Simulation summary

rutile SnO2 (space group P42/mnm), (001) surface, 4.9 Å film
functional: revPBE+D3(BJ)
ionization energy: 6.16 eV
expt.: SnO2 (P42/mnm): ionisation energy 7.9 eV

zinc blende boron nitride(110), film 5.1 angstroms in thickness
functional: WC
remark: doubtful: it includes the strain energy of another functional's geometry
surface energy: 3.28 J/m²

RuPt4, (001) film, slab thickness ca. 14 Å, Miller indices {110} referred to the underlying cubic lattice
functional: PBEsol+SOC
work function: 4.93 eV

Cd5Hg2ZnSe8 (space group P1), arsenic-for-selenium substitution (site 8 of 8), substitution level 1/16
functional: r²SCAN
lattice constant a: 4.252 Å
lattice constant b: 8.245 Å
lattice constant c: 13.50 Å
mean distance from the doped site to its 4 nearest neighbours: 2.583 Å
change in volume per atom: -0.271 %

zinc blende SnGe(110), slab thickness 6.6 Å, H-passivated
functional: r²SCAN
ionization energy: 4.82 eV

WMo3S6Se2 (space group P3m1), antimony-for-selenium substitution (next to 3 W), substitution level 1/6
functional: PBE
remark: doubtful: it includes the strain energy of another functional's geometry
substitution energy: 2.36 eV

NaCl-type gallium nitride(001), film 8.4 angstroms in thickness
functional: SevenNet-0 (machine-learned potential)
surface energy: 0.55 J/m²

Na2CdSnTe4 (space group I-42m)
functional: PBEsol
shear modulus (Hill average): 6.60 GPa
Young's modulus (Hill average): 18.12 GPa
elastic constant C11: 27.77 GPa
elastic constant C12: 26.44 GPa
elastic constant C13: 11.61 GPa

MoW2O9 (space group P-3m1)
functional: PBEsol
remark: doubtful: the cell and its end members may not have kept one structure
energy of mixing from WO3 and MoO3 in the Pm-3m structure: 1.556 meV/atom

4H-gallium selenide
functional: r2SCAN+D4
electron effective mass: 0.13 electron masses
expt.: GaSe (hexagonal, P63/mmc): electron mass 1.6 m_e (along c)

W2MoGe6 (space group C222)
functional: PBEsol
remark: doubtful: it includes the strain energy of another functional's geometry
formation energy: -0.04 eV per atom

CsRbMnF6 (space group F-43m)
functional: PBE0
calculated widest gap near the Fermi level: 6.042 eV
calculated gap between filled and empty levels: 6.042 eV
largest spin moment on one atom: 2.511 μB

BaNiS2(001) (space group P4/nmm), film 8.8 angstroms in thickness
functional: PBEsol
mean distance to the nearest neighbour: 2.488 Å
distance between the film's outermost nuclei: 6.069 Å
shortest distance between two atoms: 2.269 Å

face-centered cubic gold(001), film 6.2 angstroms in thickness
functional: r²SCAN
mean distance to the nearest neighbour: 2.908 Å
distance between the film's outermost nuclei: 4.079 Å
shortest distance between two atoms: 2.908 Å

HfSSe (space group P-3m1)
functional: HSE06
calculated widest gap near the Fermi level: 1.448 eV
calculated gap between filled and empty levels: 1.448 eV

Ga2AlP3 (space group I-4m2), neutral oxygen interstitial, supercell size: 30 atoms, reference: pure elements
functional: vdW-DF-C09
remark: doubtful: it includes the strain energy of another functional's geometry
formation energy: -1.70 eV

delta-AuSn(10-10), film 11.3 angstroms in thickness
functional: SevenNet-l3i5 (machine-learned potential)
surface energy: 0.33 J/m²

C40 niobium disilicide(0001) (space group P6_422), film 4.4 angstroms in thickness
functional: PBEsol
mean distance to the nearest neighbour: 2.563 Å
distance between the film's outermost nuclei: 2.295 Å
shortest distance between two atoms: 2.563 Å

Ga4Se3S (space group P3m1), arsenic-for-sulfur substitution, substitution level 1/4
functional: r2SCAN+D3(BJ)
remark: doubtful: it includes the strain energy of another functional's geometry
substitution energy: 1.80 eV

BeZrB(11-20) (space group P-6m2), film 8.5 angstroms in thickness
functional: PET-MAD-S 1.6 (machine-learned potential)
surface energy: 2.95 J/m²

Al4As3Sb (space group Pmm2), tellurium-for-antimony substitution, substitution level 1/4
functional: r²SCAN
lattice constant a: 4.092 Å
lattice constant b: 8.206 Å
lattice constant c: 5.798 Å
mean distance from the doped site to its 4 nearest neighbours: 2.730 Å
change in volume per atom: -0.292 %

Al2CO (space group P-6m2)
functional: r²SCAN
formation energy: -1.43 eV per atom

Ga3SeS2 (space group C2/m), sheet, 1 layer
functional: PBEsol+D3
ionization energy: 6.06 eV

Mg2Be4P3N (space group Cm)
functional: PBEsol
formation energy: -0.51 eV per atom

PtNiSi(11-20) (space group P3m1), film 3.9 angstroms in thickness
functional: PBE
mean distance to the nearest neighbour: 2.288 Å
distance between the film's outermost nuclei: 2.413 Å
shortest distance between two atoms: 2.262 Å

InGa2PAs2 (space group P3m1)
functional: PBEsol
lattice constant a: 4.045 Å
lattice constant c: 9.976 Å

CsGeBr2Cl(010) (space group Cm), film 4.0 angstroms in thickness
functional: r²SCAN
electron affinity: 2.16 eV

Ga2Al2SbAs3 (space group R3m), (11-20) surface, 4.1 Å film
functional: PBE
surface energy: 0.44 J/m²

ZrW3O8 (space group P1)
functional: PBE
volume: 10.8 Å³ per atom

GaAlSb2 (space group R3m)
functional: r²SCAN
remark: doubtful: it includes the strain energy of another functional's geometry
formation energy: -0.24 eV per atom

PdAu (space group R-3m), neutral Au vacancy, under +0.75% of biaxial strain in the (0001) plane ({111} on the underlying cubic axes), 32-atom cell
functional: PBEsol
remark: doubtful: the average over energy may be far from the value at the Fermi level itself, and can even change the other way
density of states within about 0.4 eV of the Fermi level: 0.719 states/eV per atom

PaC2 (space group I4/mmm), (001) surface, 9.1 Å film
functional: r2SCAN+SOC
work function: 4.34 eV